orthorhombic GaAu (space group Pnma), (110) surface plane, 4.7 Å thick film / SG4 / work function Φ 4.41 eV
Zr2Ti3Ge4 (space group P21/c), (100) surface, 13.0 Å film / DFT (r2SCAN) / work function Φ 4.78 eV
hexagonal SnFe3 (space group P63/mmc), (10-10) surface plane, 4.6 Å thick film / PBEsol+SOC / work function Φ 4.57 eV
Ca7Pd2Au2 (space group Imm2), (010) surface, 7.6 Å film / DFT-PBEsol / work function Φ 3.07 eV
Pd6Sb2P (space group P-62m), (10-10) surface, 18.0 Å film / DFT-PBEsol / work function Φ 4.67 eV
MoZn3 (space group Pm-3m), (111) surface, 6.6 Å film / DFT (r2SCAN) / work function Φ 4.42 eV
hexagonal SnPt3 (space group P63/mmc), (0001) surface plane, 6.9 Å thick film / TASK / work function Φ 4.92 eV
hexagonal Ga3RhY3Si2 (space group P-62m), (10-10) surface plane, 5.9 Å thick film / DFT-PBEsol / work function Φ 3.34 eV
tetragonal In4ZnPd (space group P4/mmm), (101) surface plane, 14.8 Å thick film / DFT (r2SCAN) / work function Φ 4.11 eV
cubic ReTe2 (space group Pa-3), (001) surface plane, 13.1 Å thick film / DFT-PBEsol / work function Φ 4.62 eV
tetragonal Pb2AlZr5 (space group I4/mcm), (101) surface plane, 9.9 Å thick film / DFT (r2SCAN) / work function Φ 3.60 eV
tetragonal NbTiZrN3 (space group I4mm), (110) surface plane, 6.6 Å thick film / DFT-PBEsol / work function Φ 2.66 eV
tetragonal SnAg (space group I4/m), (101) surface plane, 8.9 Å thick film / DFT (r2SCAN) / work function Φ 4.32 eV
Cs2TlMnCl6 (space group Fm-3m), (110) surface, 11.2 Å film / hybrid DFT (HSE06) / work function Φ 5.94 eV
tetragonal AlHfC2 (space group P4/mmm), (110) surface plane, 9.0 Å thick film / hybrid DFT (HSE06) / work function Φ 4.49 eV
body-centered cubic V, (0001) surface plane, 10.6 Å thick film / hybrid DFT (HSE06) / work function Φ 3.98 eV [experiment: V (Im-3m): work function 4.12 eV (thermionic)]
PdCu4 (space group C2/m), (010) surface, 7.3 Å film / DFT (r2SCAN) / work function Φ 4.57 eV
tetragonal Ru3MoSi2 (space group P4/mmm), (110) surface plane, 8.1 Å thick film / DFT (r2SCAN) / work function Φ 4.75 eV
rhombohedral InMg2N (space group R-3m), (11-20) surface plane, 8.0 Å thick film / optB88-vdW / work function Φ 3.69 eV
rhombohedral InZnF6 (space group R-3), (11-20) surface plane, 13.2 Å thick film / DFT (r2SCAN) / work function Φ 10.29 eV
Ti3CN2 (space group Cmcm), (110) surface, 8.0 Å film / N12 / work function Φ 3.39 eV
Nb3CN2 (space group P-62m), (10-10) surface, 13.3 Å film / N12 / work function Φ 3.56 eV
hexagonal Ni3Pd3Ge2Si (space group P-62m), (10-10) surface plane, 10.7 Å thick film / r²SCAN+rVV10 / work function Φ 4.73 eV
hexagonal Pd3V (space group P63/mmc), (0001) surface plane, 8.8 Å thick film / DFT (r2SCAN) / work function Φ 4.73 eV